DFT results

Au8Ga2Sb in C2/m, (1 1 0) surface plane, 11.2 Å thick film
functional: HISS
remark: doubtful
density of electronic states g(E) within roughly 0.2 eV on either side of the Fermi level: 0.235 states/eV per atom

Ti4RhPd in P4/mmm, (101) surface, 11.6 Å film
functional: r2SCAN+D3(BJ)-ATM
density of electronic states g(E) within roughly 0.2 eV on either side of the Fermi level: 0.777 states/eV per atom

Fe4CoPt2Ni in P4mm, (110) surface, 5.7 Å film
functional: DFT-r2SCAN
density of electronic states g(E) within roughly 0.2 eV on either side of the Fermi level: 0.653 states/eV per atom
highest spin magnetic moment among all atomic sites: 3.440 Bohr magnetons

NbRhAs2 in Pnma, (100) surface, 8.5 Å film
functional: DFT-HSE06
density of electronic states g(E) within roughly 0.2 eV on either side of the Fermi level: 0.414 states/eV per atom

AgNiO2, (001)-oriented film, roughly 7 angstroms thick, using the ordered phase's crystallographic axes, outermost silver atoms replaced by copper
functional: DFT-HSE06
density of electronic states g(E) within roughly 0.2 eV on either side of the Fermi level: 0.157 states/eV per atom
degree of spin polarisation around EF: 100 %
highest spin magnetic moment among all atomic sites: 1.351 Bohr magnetons

SiZnZr2 in Amm2, (0 1 0) surface plane, 9.5 Å thick film
functional: DFT-r2SCAN
density of electronic states g(E) within roughly 0.2 eV on either side of the Fermi level: 0.752 states/eV per atom

Ag2Al in P4/nmm, (101) surface, 11.1 Å film
functional: DFT-r2SCAN
density of electronic states g(E) within roughly 0.2 eV on either side of the Fermi level: 0.343 states/eV per atom

Y3MnAl3Si2 in P-62m, (10-10) surface, 11.8 Å film
functional: DFT-HSE06
remark: not the ground state
density of electronic states g(E) within roughly 0.2 eV on either side of the Fermi level: 0.326 states/eV per atom
degree of spin polarisation around EF: -31.68 %
highest spin magnetic moment among all atomic sites: 3.653 Bohr magnetons

CoFe2Mn in P-6m2
functional: DFT-r2SCAN
density of electronic states g(E) within roughly 0.2 eV on either side of the Fermi level: 1.072 states/eV per atom
average band velocity magnitude at EF: 2.686 10⁵ m/s
degree of spin polarisation around EF: -72.38 %
highest spin magnetic moment among all atomic sites: 3.545 Bohr magnetons

NbPdTi2 in P4/mmm, (1 1 0) surface plane, 4.5 Å thick film
functional: DFT-HSE06
density of electronic states g(E) within roughly 0.2 eV on either side of the Fermi level: 0.927 states/eV per atom

ordered HfS1.5Te0.5 in Pm, 2D form, 2 ML
functional: DFT (LDA)
density of electronic states g(E) within roughly 0.2 eV on either side of the Fermi level: 0.110 states/eV per atom

Y3PdZn3Si2 in P-62m, (10-10) surface, 5.9 Å film
functional: DFT-PBEsol
density of electronic states g(E) within roughly 0.2 eV on either side of the Fermi level: 0.609 states/eV per atom

MgSbZr in I4/mmm, (0 0 1) surface plane, 22.1 Å thick film
functional: MS-B86bl
density of electronic states g(E) within roughly 0.2 eV on either side of the Fermi level: 0.486 states/eV per atom

AuCa2Pd, (010)-oriented film, roughly 9 angstroms thick, using the ordered phase's crystallographic axes, outermost gold atoms replaced by copper
functional: DFT-PBEsol
remark: doubtful
density of electronic states g(E) within roughly 0.2 eV on either side of the Fermi level: 0.463 states/eV per atom

BaGa2Ni in R-3m, (10-10) surface plane, 6.0 Å thick film
functional: DFT-HSE06
remark: doubtful
density of electronic states g(E) within roughly 0.2 eV on either side of the Fermi level: 0.508 states/eV per atom

AlNi2P in P21/c, (0 1 0) surface plane, 5.4 Å thick film
functional: DFT-HSE06
remark: doubtful
density of electronic states g(E) within roughly 0.2 eV on either side of the Fermi level: 0.267 states/eV per atom

L21 InPd2Sc, (1 1 0) surface plane, 6.9 Å thick film
functional: HISS
density of electronic states g(E) within roughly 0.2 eV on either side of the Fermi level: 0.450 states/eV per atom

Ca3N6YZr2, (010)-oriented film, t_film ≈ 10 Å, surface ∥ parent {11-20}_hex, Mg replacing the outermost Ca
functional: DFT-r2SCAN
density of electronic states g(E) within roughly 0.2 eV on either side of the Fermi level: 0.639 states/eV per atom

Ni3W4 in Cm, (0 1 0) surface plane, 4.0 Å thick film
functional: DFT-r2SCAN
remark: doubtful: the cell's symmetry or starting geometry may have kept it from a lower structure
density of electronic states g(E) within roughly 0.2 eV on either side of the Fermi level: 1.200 states/eV per atom

GeNbTi in P4/nmm, (1 0 1) surface plane, 9.7 Å thick film
functional: DFT-PBEsol
density of electronic states g(E) within roughly 0.2 eV on either side of the Fermi level: 0.996 states/eV per atom

AlGa2Ni3 in P-3m1, (11-20) surface plane, 8.1 Å thick film
functional: DFT (LDA)
density of electronic states g(E) within roughly 0.2 eV on either side of the Fermi level: 0.523 states/eV per atom

Be3N2, (10-10)-oriented film, ≈7 Å thick, Be → Mn substitution at the outermost Be sites
functional: DFT-PBEsol
density of electronic states g(E) within roughly 0.2 eV on either side of the Fermi level: 0.325 states/eV per atom
degree of spin polarisation around EF: -63.17 %
highest spin magnetic moment among all atomic sites: 2.293 Bohr magnetons

GaNi2Y, (11-20)-oriented film, ≈12-Å-thick layer, indices in the ordered crystal's lattice basis
functional: MVS
density of electronic states g(E) within roughly 0.2 eV on either side of the Fermi level: 0.692 states/eV per atom

AlRu2Sc3 in P4/mmm, (1 0 1) surface plane, 12.3 Å thick film
functional: rev-vdW-DF2
density of electronic states g(E) within roughly 0.2 eV on either side of the Fermi level: 0.695 states/eV per atom

CHf3Si in Cmcm, (1 1 0) surface plane, 9.7 Å thick film
functional: DFT-HSE06
density of electronic states g(E) within roughly 0.2 eV on either side of the Fermi level: 0.415 states/eV per atom

Ca8In2Pt in C2/m, (0 0 1) surface plane, 13.5 Å thick film
functional: r2SCAN+SOC
density of electronic states g(E) within roughly 0.2 eV on either side of the Fermi level: 0.926 states/eV per atom

BaPt3 in R-3m, (11-20) surface plane, 6.8 Å thick film
functional: DFT-r2SCAN
density of electronic states g(E) within roughly 0.2 eV on either side of the Fermi level: 0.766 states/eV per atom

Cu5Mg in C2/m, (1 0 0) surface plane, 3.9 Å thick film
functional: r2SCAN+D3(BJ)-ATM
density of electronic states g(E) within roughly 0.2 eV on either side of the Fermi level: 0.314 states/eV per atom

Au3CuMg4 in R-3m, (11-20) surface plane, 11.4 Å thick film
functional: BLYP
density of electronic states g(E) within roughly 0.2 eV on either side of the Fermi level: 0.330 states/eV per atom

Hf8Sn in I4/mmm, (1 0 0) surface plane, 4.7 Å thick film
functional: vdW-DF-C09
remark: doubtful
density of electronic states g(E) within roughly 0.2 eV on either side of the Fermi level: 1.131 states/eV per atom

AgCaGa4 in C2/m, (1 1 0) surface plane, 5.1 Å thick film
functional: TM
remark: doubtful
density of electronic states g(E) within roughly 0.2 eV on either side of the Fermi level: 0.403 states/eV per atom

Ta3TiC4 in I4/mmm, (100) surface, 11.0 Å film
functional: DFT-PBEsol
density of electronic states g(E) within roughly 0.2 eV on either side of the Fermi level: 0.411 states/eV per atom